Simulation summary

monoclinic Al5Cu3 [Pm], -2.4% biaxial strain parallel to (001); DFT (PBE); density of states N(E) averaged over approximately E_F ± 0.2 eV: 0.288 states/eV per atom; strain energy E_s: 9.044 meV/atom; mean in-plane stress σ_∥ (positive = tensile): -4.079 GPa
cubic BFe3Ga [Pm-3m], cell parameters taken from Fe3GaN; r2SCAN meta-GGA; density of states N(E) averaged over approximately E_F ± 0.2 eV: 0.885 states/eV per atom; spin polarization near the Fermi level: -42.98 %; maximum local spin moment: 2.009 μ_B
PdAg3Sn4 [P2/m]; DFT (PBEsol); density of states N(E) averaged over approximately E_F ± 0.2 eV: 0.350 states/eV per atom
rhombohedral LuS2Ta [R-3m]; DFT-LDA; density of states N(E) averaged over approximately E_F ± 0.2 eV: 0.739 states/eV per atom; Fermi velocity averaged over the Fermi surface: 4.598 10⁵ m/s
S5Ta3Te, 2D sheet; DFT-LDA (remark: doubtful); density of states N(E) averaged over approximately E_F ± 0.2 eV: 0.336 states/eV per atom
Pt2PdRuGe2Si2 [Pm]; DFT (PBE); density of states N(E) averaged over approximately E_F ± 0.2 eV: 0.295 states/eV per atom
MoSnTe4 [P-6m2]; TPSS; density of states N(E) averaged over approximately E_F ± 0.2 eV: 0.392 states/eV per atom
tetragonal C2HfTa [P-4m2], +1% biaxial strain parallel to (100); DFT (PBEsol); density of states N(E) averaged over approximately E_F ± 0.2 eV: 0.332 states/eV per atom; Fermi velocity averaged over the Fermi surface: 5.953 10⁵ m/s; strain energy E_s: 2.901 meV/atom; mean in-plane stress σ_∥ (positive = tensile): 3.250 GPa
tetragonal Ge2IrNiPd2 [P-4m2], uniaxial strain ∥ [100]: -2.4%; DFT (PBEsol); density of states N(E) averaged over approximately E_F ± 0.2 eV: 0.371 states/eV per atom; strain energy E_s: 2.366 meV/atom; σ_uniaxial (tensile > 0): -2.071 GPa
cubic BiLa [Fm-3m]; DFT (PBEsol); density of states N(E) averaged over approximately E_F ± 0.2 eV: 0.152 states/eV per atom; Fermi velocity averaged over the Fermi surface: 5.244 10⁵ m/s
orthorhombic As5Ta3 [Pmmm]; DFT (PBE); density of states N(E) averaged over approximately E_F ± 0.2 eV: 0.551 states/eV per atom
CaCoNiP2 [I-4m2]; DFT (PBE); density of states N(E) averaged over approximately E_F ± 0.2 eV: 0.692 states/eV per atom; spin polarization near the Fermi level: -33.01 %; maximum local spin moment: 0.584 μ_B
cubic Cl6K2Ta [Fm-3m], under 0.5 GPa pressure; RPBE; density of states N(E) averaged over approximately E_F ± 0.2 eV: 0.786 states/eV per atom
orthorhombic IrSn4 [Ccce], -0.75% biaxial strain parallel to (001); revPBE (remark: doubtful); density of states N(E) averaged over approximately E_F ± 0.2 eV: 0.415 states/eV per atom
trigonal PtS2Se2V [P-3m1]; PBE+D3(BJ); density of states N(E) averaged over approximately E_F ± 0.2 eV: 0.504 states/eV per atom; spin polarization near the Fermi level: 72.79 %; maximum local spin moment: 1.363 μ_B
orthorhombic Co4Fe3Ni [Amm2]; rSCAN; density of states N(E) averaged over approximately E_F ± 0.2 eV: 0.807 states/eV per atom; spin polarization near the Fermi level: -68.68 %; maximum local spin moment: 2.809 μ_B